Simulation summary

crystal	symmetry	case	functional	remark	⁸⁹Y hyperfine A-tensor eigenvalue of smallest magnitude [MHz]	⁸⁹Y hyperfine A-tensor eigenvalue of second-largest magnitude [MHz]	yttrium-89 principal hyperfine coupling of greatest magnitude [MHz]
bixbyite Y2O3	-	v(O)–Si(Y) complex, charge +2, spin 1/2, on the Y site with 6 O at a mean 2.28 Å, about C1 symmetry, nucleus: Y with 5 O at 2.19 to 2.46 Å, with the most spin	HSE06	hardly checked against measurements for such a metal; the orbital term is left out, and may be large; the isotropic part lacks core polarization	-77.1	-78.9	-96.1
monoclinic HfO2	-	Zr(Hf)–Y(Hf) complex, charge 0, spin 1/2, about C1 symmetry, nucleus: Y with 7 O at 2.16 to 2.37 Å, part of the defect, 2.37 Å from the atom with the most spin	HSE06	the isotropic part lacks core polarization	2.50	2.80	3.05
ordered Hf0.5Zr0.5O2	Pc	Y(Hf)–Ti(Hf) complex, polar orthorhombic phase, Hf and Zr in alternate (001) planes, charge 0, spin 1/2, about C1 symmetry, nucleus: Y with 7 O at 2.14 to 2.55 Å, part of the defect, 4.67 Å from the atom with the most spin	HSE06	hardly checked against measurements for such a metal; a lower, rearranged state exists; the isotropic part lacks core polarization	-0.56	-0.58	-3.39